Simulation summary

| crystal | space group | system | functional | remark | top zone-centre optical mode [cm⁻¹] |
|---|---|---|---|---|---|
| GeP2 | Pa-3, cubic | - | HSE06 | without LO-TO splitting | 496 |
| ZrNiAgAl | P-6m2 | - | EAM (force field) | without LO-TO splitting | 273 |
| AuCoO2 (gold cobalt oxide) | P63/mmc, hexagonal | - | HSE06 | without LO-TO splitting | 711 |
| Y2H2O2SeS | Pm | - | SevenNet-0 (machine-learned potential) | without LO-TO splitting | 3261 |
| YB (yttrium boride) | R-3m, rhombohedral | - | PET-OMAD-S (machine-learned potential) | without LO-TO splitting | 654 |
| Ti-Ga compound Ti4Ga3 | P6/mmm, hexagonal | - | PET-MAD-S 1.6 (machine-learned potential) | without LO-TO splitting | 350 |
| B2CSe | I-42d | - | r2SCAN | without LO-TO splitting | 965 |
| BaB2GeO6 | R-3, rhombohedral | under uniaxial strain of -0.75% in the [0001] direction | r2SCAN+D3(BJ) | without LO-TO splitting | 1247 |
| Sn2Ge3 | R-3m | - | r2SCAN | without LO-TO splitting | 267 |
| Ti2Rh2Co3Ni | Fmmm | - | r2SCAN | without LO-TO splitting | 291 |
| Al-Hf-Ti compound AlHf2Ti | P4/mmm, tetragonal | in the HgHf2Ti lattice | PBEsol | without LO-TO splitting | 258 |
| KPt2As2 (potassium platinum arsenide) | I4/mmm, tetragonal | - | r2SCAN | without LO-TO splitting | 193 |
| Hg4ZnS2Se3 | Imm2 | - | Stillinger-Weber (force field) | without LO-TO splitting | 408 |
| SnGeO4 | Pmmm | +4.5% uniaxial strain along [100] | rigid-ion Morse (force field) | without LO-TO splitting | 938 |
| SnSi2 | I41/amd | -2.25% biaxial strain in the (001) plane | r2SCAN | without LO-TO splitting | 461 |
| KNa2As (potassium sodium arsenide) | Fm-3m, cubic | - | HSE06 | without LO-TO splitting | 166 |